Calculated properties

compound	symmetry	theory	smallest vertical gap relative to the band gap E_g, both from DD-r2SCANH [eV]
rhombohedral Al2 C2 O2 Sc1 Y1	R-3m, no. 166	DD-r2SCANH with spin-orbit coupling	1.24
La3B2N5	P21/c	DD-r2SCANH with spin-orbit coupling	0.08
rhombohedral C3 N6 Y2	R-3c, no. 167	DD-r2SCANH with spin-orbit coupling	0.10
epsilon-GaTe	-	DD-r2SCANH with spin-orbit coupling	0.31
tetragonal Ba1 O5 Y2 Zn1	I4/mcm, no. 140	DD-r2SCANH with spin-orbit coupling	0.04
trigonal Bi2 Ca4 O9	P-3c1, no. 165	DD-r2SCANH with spin-orbit coupling	0.07
cubic O4 Sc2 Zn1	Fd-3m, no. 227	DD-r2SCANH with spin-orbit coupling	0.00
orthorhombic Ge1 O1 Sr3	Pnma, no. 62	DD-r2SCANH with spin-orbit coupling	0.00
tetragonal Ag1 Ga1 Mg1 Te3	I-42d, no. 122	DD-r2SCANH with spin-orbit coupling	0.00
Y2HfO5	Cmcm	DD-r2SCANH with spin-orbit coupling	0.12
Al2CS	P-3m1	DD-r2SCANH	0.68
cubic C1 Mg2	Fm-3m, no. 225	DD-r2SCANH	0.89
cubic Ca1 Cd3 Se4	P-43m, no. 215	DD-r2SCANH with spin-orbit coupling	0.00
orthorhombic Ca2 O4 Sn1	Pbam, no. 55	DD-r2SCANH with spin-orbit coupling	0.12
orthorhombic Cd1 Cu2 S3 Si1 Te1	Pmn2_1, no. 31	DD-r2SCANH with spin-orbit coupling	0.00
monoclinic Au1 In1 Se2	Cc, no. 9	DD-r2SCANH with spin-orbit coupling	0.42
phoenicochroite (Pb2CrO5)	-	DD-r2SCANH with spin-orbit coupling	0.35
wurtz-stannite Ag2CdSiS4	-	DD-r2SCANH with spin-orbit coupling	0.00
orthorhombic Ba1 Ca1 Mg1 P2	Cmc2_1, no. 36	DD-r2SCANH with spin-orbit coupling	0.21
tetragonal ordered Mg0.5Cd0.5Se	I-42d, no. 122	DD-r2SCANH with spin-orbit coupling	0.00
orthorhombic Ba1 N8 Si6	Imm2, no. 44	DD-r2SCANH with spin-orbit coupling	0.42
spinel MgSc2Se4	-	DD-r2SCANH with spin-orbit coupling	0.00
MgGeP2	I-42d	DD-r2SCANH with spin-orbit coupling	0.00
cubic Al5 O12 Sc3	Ia-3d, no. 230	DD-r2SCANH	0.03